compound & symmetry & system & functional & remark & relative energy ΔE with respect to the preferred terrace adatom site [eV] \\
\hline
Cu & Fm-3m & solute Pd on the (111) surface, unreconstructed, with the B step (close-packed, with a triangular microfacet), on the vicinal (332) surface with terraces 11.7 Å wide, one Pd per 7.6 Å of step, with Pd as an adatom on the terrace, in an hcp hollow & GGA-PBEsol & not checked against measurements; on a coarse k-mesh & 0.01 \\
Rh & #225 & Ru impurity on the (111) surface, unreconstructed, with the B step (close-packed, with a triangular microfacet), on the vicinal (332) surface with terraces 12.3 Å wide, one Ru per 8.0 Å of step, with Ru as an adatom on the terrace, in an fcc hollow & GGA-PBEsol & not checked against measurements; on a coarse k-mesh & 0.15 \\